First-principles data

When SrIrZnSn2 (P4/nmm) is calculated with DFT (r2SCAN), the Sn 5p electron count per atom (filled states) is 3.2 and the occupied Sn 5p band center relative to the Fermi level is -2.90 eV.
We ran DFT (r2SCAN) on Ti2CdC (P63/mmc) and found that its Ti 3d electron count per atom (filled states) is 2.9, its occupied Ti 3d band center relative to the Fermi level is -2.03 eV, its Cd 4d electron count per atom (filled states) is 9.9, its occupied Cd 4d band center relative to the Fermi level is -8.74 eV, its C 2p electron count per atom (filled states) is 3.4 and its occupied C 2p band center relative to the Fermi level is -3.46 eV.
We ran DFT (r2SCAN) on Nb6InAl (Pm-3) and found that its Nb 4d electron count per atom (filled states) is 4.3, its occupied Nb 4d band center relative to the Fermi level is -1.80 eV, its In 5s electron count per atom (filled states) is 1.0, its occupied In 5s band center relative to the Fermi level is -6.59 eV, its In 5p electron count per atom (filled states) is 2.3 and its occupied In 5p band center relative to the Fermi level is -2.62 eV.
We ran r2SCAN+rVV10 on PdTe2Se4 (Cmmm) and found that its Pd 4d electron count per atom (filled states) is 8.9, its occupied Pd 4d band center relative to the Fermi level is -3.68 eV, its Te 5s electron count per atom (filled states) is 1.9, its occupied Te 5s band center relative to the Fermi level is -11.62 eV, its Te 5p electron count per atom (filled states) is 3.6 and its occupied Te 5p band center relative to the Fermi level is -3.82 eV.
We ran r2SCAN+rVV10 on Cs5PtSb2 (R-3m) and found that its Cs 5p electron count per atom (filled states) is 5.9, its occupied Cs 5p band center relative to the Fermi level is -10.20 eV, its Pt 5d electron count per atom (filled states) is 9.3, its occupied Pt 5d band center relative to the Fermi level is -2.07 eV, its Sb 5s electron count per atom (filled states) is 1.8 and its occupied Sb 5s band center relative to the Fermi level is -8.29 eV.
When VSF3 (P21/c) is calculated with r2SCAN+U, the V 3d electron count per atom (filled states) is 3.0, the vanadium 3d band centre (filled states only, valence band top at zero) is -2.24 eV, the S 3p electron count per atom (filled states) is 3.8, the sulfur 3p band centre (filled states only, valence band top at zero) is -3.13 eV, the F 2p electron count per atom (filled states) is 5.6 and the fluorine 2p band centre (filled states only, valence band top at zero) is -4.72 eV.
When Sr3Th2UN6 (C2/m) is calculated with DFT (r2SCAN), the Th 6d electron count per atom (filled states) is 1.8, the occupied Th 6d band center relative to the Fermi level is -3.63 eV, the Th 5f electron count per atom (filled states) is 0.6, the occupied Th 5f band center relative to the Fermi level is -3.00 eV, the U 6d electron count per atom (filled states) is 1.9 and the occupied U 6d band center relative to the Fermi level is -3.95 eV.
When K4B10O15(OH)4 (C2/c) is calculated with DFT (r2SCAN), the O 2p electron count per atom (filled states) is 4.9 and the oxygen 2p band centre (filled states only, valence band top at zero) is -3.05 eV.
When Ba3Cu2Cd2Sb4 (P-3m1) is calculated with r2SCAN+rVV10, the Ba 5p electron count per atom (filled states) is 6.0, the barium 5p band centre (filled states only, valence band top at zero) is -13.96 eV, the Cu 3d electron count per atom (filled states) is 9.9, the copper 3d band centre (filled states only, valence band top at zero) is -2.84 eV, the Cd 4d electron count per atom (filled states) is 10 and the cadmium 4d band centre (filled states only, valence band top at zero) is -9.35 eV.
When MnHf3Se6 (R-3) is calculated with DFT (r2SCAN), the Mn 3d electron count per atom (filled states) is 5.4, the occupied Mn 3d band center relative to the Fermi level is -3.63 eV, the Hf 5d electron count per atom (filled states) is 2.9, the Se 4p electron count per atom (filled states) is 4.6 and the occupied Se 4p band center relative to the Fermi level is -4.18 eV.
When NbNi2Zn (P4/mmm) is calculated with DFT (r2SCAN), the Nb 4d electron count per atom (filled states) is 4.4, the occupied Nb 4d band center relative to the Fermi level is -2.52 eV, the Ni 3d electron count per atom (filled states) is 8.9, the occupied Ni 3d band center relative to the Fermi level is -2.05 eV, the Zn 3d electron count per atom (filled states) is 10 and the occupied Zn 3d band center relative to the Fermi level is -7.41 eV.
When CaIrGaSn (C2/m) is calculated with DFT (r2SCAN), the Sn 5s electron count per atom (filled states) is 1.5, the occupied Sn 5s band center relative to the Fermi level is -7.73 eV, the Sn 5p electron count per atom (filled states) is 2.9 and the occupied Sn 5p band center relative to the Fermi level is -3.34 eV.
When La7RuCl12 (R-3) is calculated with r2SCAN+rVV10, the Cl 3p electron count per atom (filled states) is 5.4 and the chlorine 3p band centre (filled states only, valence band top at zero) is -5.67 eV.
We ran r2SCAN+rVV10 on Sr2InS4 (P-1) and found that its In 5s electron count per atom (filled states) is 0.9, its indium 5s band centre (filled states only, valence band top at zero) is -6.66 eV, its In 5p electron count per atom (filled states) is 1.6, its S 3p electron count per atom (filled states) is 5.0 and its sulfur 3p band centre (filled states only, valence band top at zero) is -2.14 eV.
When YThPd6 (P4/mmm) is calculated with DFT (r2SCAN), the Pd 4d electron count per atom (filled states) is 9.3 and the occupied Pd 4d band center relative to the Fermi level is -3.11 eV.
We ran r2SCAN+rVV10 on C18H9Cl3FeI2 (P-1) and found that its Fe 3d electron count per atom (filled states) is 6.7, its iron 3d band centre (filled states only, valence band top at zero) is -0.59 eV, its C 2p electron count per atom (filled states) is 3.0, its H 1s electron count per atom (filled states) is 0.7, its hydrogen 1s band centre (filled states only, valence band top at zero) is -7.01 eV and its I 5p electron count per atom (filled states) is 4.9.